mono-H-terminated Si(100)-(2×1) (one H bonded to each dimer atom), etch step (*Si)2(*SiH)SiH + H2O(g) → (*Si)2SiH(OH) + *SiH2 (H2O breaking the Si-Si dimer bond), 1.18 nm² cell by ωB97M-V//r2SCAN+rVV10 with a CCSD(T) cluster correction (remark: r2SCAN+rVV10 missed its lab check on barriers) → activation barrier (from the adsorbed state) 1.55 eV, transition-state energy (relative to the separated reactants) 1.30 eV, reverse barrier 2.09 eV, overall barrier (largest rise from any state to a later one) 1.55 eV
methylated amorphous SiO2 (a model of SiOCH), with 2.8 Si-CH3 and 1.4 OH per nm², reaction O-H* + HfCp2Me2 → O-Hf(C5H5)2Me* + CH4 (HfCp2Me2 = bis(cyclopentadienyl)dimethylhafnium), 1.45 nm² cell by rev-vdW-DF2//r2SCAN+rVV10 (remark: r2SCAN+rVV10 missed its lab check on barriers; one patch of a glass that a learned potential made; the slab may have a lower form) → activation barrier (from the adsorbed state) 0.42 eV, transition-state energy (relative to the separated reactants) -0.25 eV